Computed values

We ran r2SCAN on Ag<sub>2</sub>Au<sub>7</sub>Ga<sub>2</sub> in #71 and found that its rigidity modulus is 24.4 GPa, its Young's modulus E is 68.6 GPa, its negative ratio of transverse to axial strain is 0.41, its theoretical density is 14.8 g/cm3, its B is 121 GPa and its universal elastic anisotropy index is 1.6.
When C<sub>17</sub>H<sub>17</sub>NO<sub>5</sub> in #2 is calculated with r²SCAN+rVV10, the electric field gradient V<sub>zz</sub> at N is -4.51 ×10²¹ V/m², the EFG asymmetry parameter η at the N site is 0.11, the N NQCC (absolute value) is 2.23 MHz and the max. NQR freq. (N) is 1.73 MHz.